DFT results

compound, space group, method, result
Mg6TeSeO12, R-3, MACE-MPA-0 (machine-learned potential), GH 70.98 GPa; Young's modulus (Voigt–Reuss–Hill average) 180.4 GPa; elastic stiffness c11 235.8 GPa; elastic stiffness c12 89.70 GPa; elastic stiffness c13 79.61 GPa; elastic stiffness c33 214.1 GPa
Be2Ge2AsP3, Pm, PET-OMat-S (machine-learned potential), GH 53.09 GPa; Young's modulus (Voigt–Reuss–Hill average) 128.5 GPa; maximum phonon frequency at Γ (simulation cell) 568.0 cm⁻¹; mixing energy relative to BeGeAs₂ and BeGeP₂ in the R3m structure 2.658 meV per atom
nickel hafnium oxide (NiHfO₃), R3̄, r2SCAN meta-GGA, GH 75.78 GPa; Young's modulus (Voigt–Reuss–Hill average) 199.6 GPa; elastic stiffness c11 309.9 GPa; elastic stiffness c12 174.7 GPa; elastic stiffness c13 111.6 GPa; elastic stiffness c33 250.3 GPa
InAlSe3, R32, PET-MAD-S 1.6 (machine-learned potential), GH 27.50 GPa; Young's modulus (Voigt–Reuss–Hill average) 73.36 GPa; elastic stiffness c11 118.8 GPa; elastic stiffness c12 61.82 GPa; elastic stiffness c13 46.38 GPa; elastic stiffness c33 116.8 GPa
copper silver indium sulfide (Cu₃AgIn₄S₈), C2, SevenNet-0+D3(BJ) (machine-learned potential), GH 14.12 GPa; Young's modulus (Voigt–Reuss–Hill average) 39.38 GPa; maximum phonon frequency at Γ (simulation cell) 323.6 cm⁻¹; mixing energy relative to AgInS₂ and CuInS₂ in the Ama2 structure -0.408 meV per atom; Poisson's ratio νH in the Hill approximation 0.394; longitudinal sound speed in the polycrystalline material 4.078 km s⁻¹
Sr2TeSe, P4/mmm, PET-OMAD-S (machine-learned potential), GH 22.92 GPa; Young's modulus (Voigt–Reuss–Hill average) 56.69 GPa; mixing energy relative to SrTe and SrSe in the Fm3̄m structure 37.87 meV per atom; Poisson's ratio νH in the Hill approximation 0.236; longitudinal sound speed in the polycrystalline material 3.723 km s⁻¹; aggregate shear-wave velocity VS 2.187 km s⁻¹
ZnHgSSe, P3m1, DFT (PBE), GH 20.02 GPa; Young's modulus (Voigt–Reuss–Hill average) 53.32 GPa; elastic stiffness c11 78.36 GPa; elastic stiffness c12 40.94 GPa; elastic stiffness c13 34.06 GPa; elastic stiffness c33 101.5 GPa
Ga₂TeS₂, P1, PET-OMAD-S (machine-learned potential), GH 16.60 GPa; Young's modulus (Voigt–Reuss–Hill average) 41.35 GPa; maximum phonon frequency at Γ (simulation cell) 372.4 cm⁻¹; mixing energy relative to Ga₂S₃ and Ga₂Te₃ in the Cc structure 31.29 meV per atom; Poisson's ratio νH in the Hill approximation 0.245; longitudinal sound speed in the polycrystalline material 3.362 km s⁻¹